First-principles data

crystal & symmetry & case & theory & remark & result \\
\hline
Co3Ni2 & R-3m & (11-20) surface, 6.1 Å film & GGA-PBEsol & - & work function φ 4.58 eV \\
Mg$_4$In$_3$ & Immm & (110)-oriented surface, 7.8 Å film & r²SCAN & doubtful & density of states N(E) averaged over approximately E$_F$ ± 0.2 eV 0.343 states/eV per atom \\
Ni$_2$CuS$_6$ & C2/m & - & r2SCAN+D3(BJ) & - & ρ 4.314 g cm⁻³; average nearest-neighbor distance 2.140 Å; unit-cell parameter a 8.926 Å; lattice parameter b 3.574 Å; cell length c 9.383 Å; angle between the a and c axes of the conventional cell 106.2 ° \\
iridium monoboride & Cmcm & Co substituting for Ir (Co$_{Ir}$), 1 in 16 & r²SCAN & - & substitution energy E$_{sub}$ 0.88 eV \\